Computed values

InGaZnO4 with an amorphous structure, Ga atom (bonded to 5 O; 2.54 Å from the defect) at interstitial H (charge -1; as a hydroxyl; nearest metals Ga at 2.5 Å, In at 2.6 Å, Zn at 2.8 Å, Zn at 2.9 Å and In at 3.1 Å) by r2SCAN (remark: such values missed their lab check; a learned potential made the glass; it may ionize in a larger cell; metals trap two of the electrons, and in HSE06 such forms are almost never as stable as charge +1) -> nuclear quadrupole coupling constant C_Q of ⁷¹Ga -18.6 MHz, asymmetry parameter of the nuclear quadrupole interaction 0.54